Calculated properties

bismuth (Bi) (C2/m, no. 12) | DFT-r2SCAN | width of the hyperbolic range of photon energy 0.00 eV | chroma C* 3 | lightness L* 91 | redness a* -1 | yellowness b* 2 | least plasma energy over polarisations 7.28 eV
Ca-Zn-Ga compound Ca2ZnGa3 (Cm, no. 8) | DFT-r2SCAN | width of the hyperbolic range of photon energy 0.00 eV | chroma C* 4 | lightness L* 80.2 | redness a* -3 | yellowness b* -3 | least plasma energy over polarisations 3.29 eV
Ti-Pt-Zn compound TiPt4Zn3 (Pmma, no. 51) | DFT-r2SCAN | width of the hyperbolic range of photon energy 0.00 eV | chroma C* 0.0 | lightness L* 78 | redness a* 0.00 | yellowness b* 0.0 | least plasma energy over polarisations 3.52 eV
Ti2W2C3 (C2/m) | DFT-r2SCAN | width of the hyperbolic range of photon energy 0.00 eV | chroma C* 3 | lightness L* 77 | redness a* 0.00 | yellowness b* 2.7 | least plasma energy over polarisations 3.34 eV